DFT results

When a surface W atom (bonded to 10 W, and to Cl of the adsorbate; level with the adsorbate-free surface's top heavy atom; one of 3 alike) beside reacted TaCl5 (split into Cl4Ta (on W) and Cl (on W)) on clean (110) surface of tungsten (coverage 0.88 per nm²) is calculated with r²SCAN ΔSCF on r²SCAN+rVV10 geometries (remark: its lab check passed, but had no case like this; other products may be lower), the binding energy E_b of the tungsten 4f7/2 level with respect to the Fermi energy after calibration to one experimental line is 31.22 eV, the XPS chemical shift of W 4f7/2 from the substrate component is -0.17 eV, the W 4f7/2 CLS in the initial-state approximation, relative to the substrate peak is 0.02 eV and the final-state relaxation term in BE(W 4f7/2) − BE(substrate W 4f7/2) is -0.19 eV.